With HSE06-D3//r2SCAN+rVV10, we obtain for RuCp2 adsorbed on α-cristobalite SiO2(101) with 4.9 F per nm² (associative (non-dissociative) adsorption at 0.61 nm⁻²) (remark: not checked against measurements) an adsorption energy (negative if bound) of -0.49 eV.

With ωB97X-D3(BJ), we obtain for the entrance-channel complex of the gas-phase HfI₄ + Si(OH)(OSiH₃)₃ → Hf(OSi(OSiH₃)₃)I3 + HI reaction (singlet; second reactant: a molecular model of a lone silanol; surface modeled: silica) an interatomic distance R(Hf-I) for the bond cleaved during the reaction of 2.77 Å, a Mayer bond order of the Hf–I bond broken in the reaction of 1.04, an interatomic distance R(H-O) for the bond cleaved during the reaction of 0.97 Å, a Mayer bond order of the H–O bond broken in the reaction of 0.88, a r(Hf–O) for the bond made in the reaction of 2.34 Å and a Mayer bond order of the Hf–O bond formed in the reaction of 0.35.

Calculations on the gas-phase reaction MoO2Br2 + Si(OOH)(OSiH3)3 → MoO(OOSi(OSiH3)3)(OH)Br2 (second reactant: a molecular model of a hydroperoxide; surface modeled: silica) with ωB97X-D3(BJ) (remark: another of the model's groups binds in the highest saddle, which may lie too low) yield a ΔS‡ (298 K, 1 bar, singlet path, vs. separated reactants) of -215.3 J/(mol K) and a zero-point energy correction to the activation enthalpy from separated reactants (singlet pathway) of -6.4 kJ mol⁻¹.

Calculations on the reaction Ir(acac)* + O* → Ir* + CH3C(O)2CHC(CH3)O* on Ir(111) (acac: acetylacetonate) with harmonic transition-state theory on RPBE//rev-vdW-DF2 (remark: the saddle is only one stage's, and another may be higher; DFT didn't follow the whole path) yield a log10(k_f/s⁻¹) at 200 °C, per site at unit coverages of -3.4, a log10(k_f/s⁻¹) at 300 °C, per site at unit coverages of -0.4, a log10(k_f/s⁻¹) at 400 °C, per site at unit coverages of 1.7 and a log10 of the reverse rate constant in s⁻¹ at 300 °C, per site at unit coverages of 7.3.

With rev-vdW-DF2//r2SCAN+rVV10, we obtain for AlN(10-10), with one F on each top Al and one H on each top N, after adsorbing 4.3 HF per nm² (0.93 nm² surface cell) (remark: a rebuilt layer, which a real surface needn't reach) a vacuum level shift relative to the unmodified surface, referenced to the electrostatic potential deep in the slab of -0.80 eV.

Calculations on the reaction Cl(g) → Cl(surface) on initially bare Al(111), after adsorbing 3.6 Cl per nm² (0.83 nm² cell) with r2SCAN+rVV10 (remark: this method missed its lab check; a rebuilt layer, which a real surface needn't reach) yield a coverage-averaged reaction energy, 0 → this coverage of -3.50 eV.

Calculations on the gas-phase addition of SiH₄ to OsO₄ to form OsO₂(SiH₃O)(OH) with r2SCAN-D4//ωB97X-D3(BJ) (remark: not checked against measurements) yield an enthalpy of reaction at 298 K of -139.2 kJ mol⁻¹.

Calculations on GaN (space group P6₃mc, hexagonal) (wurtzite-type, stretched along [101̄0] with transverse and shear stresses relaxed to zero) with r2SCAN (remark: this method missed its lab check) yield an ideal tensile strength (first maximum of the true stress) of 39.6 GPa and a theoretical strength as a fraction of the modulus of elasticity E of 0.131.

With r2SCAN+rVV10, we obtain for HfCl4 adsorbed on a full inhibitor layer of butanal (bound by butanal → C4H7O* + ½ H2; 5.9 per nm²) on clean molybdenum (110) surface (1.54 nm² supercell) (remark: not checked against measurements) a molecular E_ads, negative for exothermic adsorption of -0.51 eV.

With rev-vdW-DF2, we obtain for cyclo[CH₂CH₂CH₂CH₂CH₂CH₂CHCH]/PtSi(011), Si-terminated (axes b < a < c) (remark: this method missed its lab check) an adsorption energy E_ads (negative = bound) of -1.88 eV and a formation energy with CH₄(g) and H₂(g) as reference states of 4.98 eV.

Calculations on the full screw dislocation in C (space group Fd3̄m, cubic) (Burgers vector b = 1/2⟨110⟩, ξ = ⟨110⟩, lowest-energy core configuration among those tried, dipole supercell, d_core–core = 10 Å) with HSE06 on r2SCAN geometries (remark: this method missed its lab check) yield a highest occupied electronic state referenced to the bulk valence band edge (bulk E_g = 5.29 eV) of 0.04 eV and a lowest unoccupied level relative to the bulk VBM (bulk band gap 5.29 eV) of 4.60 eV.

With r2SCAN ΔSCF on r2SCAN+rVV10 geometries, we obtain for a C atom (in C6H6N; bonded to H and 2 C; one of 4 alike) of the adsorbed product of the step aniline → NHPh* + H* (aniline dissociates at a bond to H) on adsorbate-free Cu(111) (adsorption density 1.14 nm⁻²) (remark: not checked against measurements; the product may have lower forms) a C 1s XPS chemical shift, vacuum-referenced by adding the adsorbate-free surface's work function, with respect to C bound to H and 2 C in gas-phase aniline (1.39 and 1.40 Å from its heavy neighbours) of -0.83 eV, an initial-state part of the C 1s shift (relative to C bonded to H and 2 C in gaseous aniline, 1.39 and 1.40 Å from its heavy neighbours, after adding the adsorbate-free surface's work function) of 1.57 eV and a final-state (screening) part of the C 1s shift (relative to C bonded to H and 2 C in gaseous aniline, 1.39 and 1.40 Å from its heavy neighbours, after adding the adsorbate-free surface's work function) of -2.40 eV.

With PBEsol, we obtain for the band of the O-H stretch of OH bonded to Hf (one mode per cell) at the reacting site after the step (O)2HfCl2* + H2O → (O)2HfCl(OH)* + HCl (earlier: HfCl4 binds at O-H and loses Cl as HCl, then the grafted group loses Cl as HCl to another O-H) on HfO₂(1̄11) (monoclinic, hydroxylated, terminal OH 2.3/nm², bridging OH 2.3/nm²) (cell area 1.3 nm²) (remark: not checked against measurements; the product may have lower forms) an IR band intensity per simulation cell (electric field along the surface normal) of 10 km/mol.

With LAK ΔSCF on r2SCAN geometries, we obtain for an In atom (neighbours O at 2.04, 2.07, 2.12, 2.20 and 2.33 Å; nearest metal Zn at 3.24 Å) in amorphous InGaZnO₄ (no defects, quench #6) (remark: not checked against measurements; a learned potential made the glass) an In 3d core-level binding energy shift relative to the In average in the defect-free film of -0.32 eV.

With harmonic transition-state theory on optB88-vdW//rev-vdW-DF2, we obtain for the reaction AlH2(N(CH3)2)* → AlH2* + N(CH3)2* on Al-terminated θ-CuAl2(001) (remark: the same calculation in rev-vdW-DF2 missed its lab check on barriers) a log10 of the forward rate constant in s⁻¹ at 200 °C of 4.0, a log10 of the forward rate constant in s⁻¹ at 300 °C of 5.7, a log10 of the forward rate constant in s⁻¹ at 400 °C of 7.0, a log10 of the reverse rate constant in s⁻¹ at 300 °C, per site at unit coverages of 9.3 and a base-10 logarithm of the reactive sticking coefficient at 300 °C of 0.0.

With r2SCAN + T-matrix and Boltzmann transport, we obtain for substitutional Mg on the Zr site in baddeleyite (ZrO₂) (-2 charge state, 1 × 10²⁰ defects per cm³, excluding scattering by free carriers, isotropic average) (remark: this method missed its lab check on dopants that give free carriers; the host's anharmonic force constants fit less well than usual) a κ_lat at 300 K with the defects modeled as pure mass disorder of 10.4 W/(m·K).

With HSE06 on r2SCAN geometries, we obtain for an O atom (bonded to 1 In, 1 Ga and 1 Zn; 3.00 Å from the defect) at an O vacancy holding one H (charge +1; as H on metal; the missing O was bonded to 2 In and 1 Ga; nearest metals Ga at 1.8 Å, In at 2.1 Å, In at 2.2 Å, Ga at 3.1 Å and Ga at 3.2 Å) in In-Ga-Zn oxide (amorphous, 1:3:2 metal atomic ratio) (remark: such values missed their lab check; a learned potential made the glass) a ¹⁷O QCC (C_Q) of 4.70 MHz.

Calculations on the etch step (*Si)3Si• + XeF2(g) → (*Si)3SiF + XeF(g) (the dangling bond taking F from XeF2) on Si(111), with one F on each top Si atom (1.15 nm² cell) with r2SCAN+rVV10 yield a product-state length of the new Si-F bond of 1.60 Å.

With HSE06, we obtain for substitutional Nb on the Al site in alpha-Al₂O₃ (space group R3̄c, rhombohedral) (lowest-energy structure taken separately for each charge) (remark: not checked against measurements) a relaxation volume in charge state 0 of 10.5 Å^3.

Calculations on Cr on C's site in 4H-SiC (space group P63mc) (on the 2a site with 4 Si neighbours at a mean 1.89 Å) with r2SCAN yield an unpaired electron count at charge +3 of 1, an unpaired electron count at charge +1 of 3, an unpaired electron count at charge 0 of 2, an unpaired electron count at charge -1 of 1, a Cr local moment for q = +3 (PAW sphere) of 0.76 μ_B and a Cr local moment for q = +1 (PAW sphere) of 2.07 μ_B.

With PBEsol, we obtain for rutile-structured TiO₂ with Ti-site Ge substitution (1 in 8 f.u.) (fully strained (101) epi film on RuO₂, SG P1̄, ideal rutile a, b, c axes) (remark: not checked against measurements) a lattice parameter along the a axis of 4.603 Å, a b-axis lattice constant of 4.466 Å, a cell length c of 2.947 Å, a formula unit volume V_fu of 30.29 Å^3 and a maximum deviation from 90° of the angles between lattice vectors of 0.7 degrees.

With r2SCAN+rVV10, we obtain for CF adsorbed on TiN(111) terminated by a NH monolayer that continues the N sublattice (associative (non-dissociative) adsorption at 1.08 nm⁻²) (remark: an idealized termination; at best metastable, as a reacted form is lower in r2SCAN+rVV10; a bond of the surface opens) an E_def(surface) of 2.81 eV, an E_def(adsorbate) of 0.18 eV, an E_int between the deformed adsorbate and surface of -5.81 eV, an adsorption energy contribution from nonlocal vdW correlation of -0.18 eV, an adsorption-induced change in zero-point energy of 0.14 eV and a highest normal-mode wavenumber of the adsorbate in the harmonic approximation of 1592 cm⁻¹.

With r2SCAN with HSE06 band edges, we obtain for Hf on Al's site in zinc-blende AlAs (space group F-43m) (in the growth that favours it most, with chemical potentials relative to the elements of -1.23 eV for Hf and -0.18 eV for Al) (remark: not checked against measurements) a formation energy E_f of the defect with charge +1 for a Fermi level at the top of the valence band of 0.75 eV, a formation energy E_f of the defect with charge -1 for a Fermi level at the top of the valence band of 5.03 eV and a formation energy for E_F in the middle of the band gap of 1.80 eV.

Calculations on the reaction O-H* + Hf(NMe2)4 → O-Hf(NMe2)3* + HNMe2 (Hf(NMe2)4 = tetrakis(dimethylamido)hafnium) at a full inhibitor layer of acetylacetone (enol) (bound by Hacac + OH* → C5H7O2* + H2O; 3.1 per nm²) on amorphous Ta2O5 with 4.7 OH per nm² (1.27 nm² cell) with HSE06-D3(BJ)//r2SCAN+rVV10 (remark: not checked against measurements; one patch of a glass that a learned potential made; the slab has a lower form) yield a reaction energy from the separated reactants to the adsorbed products of -1.14 eV.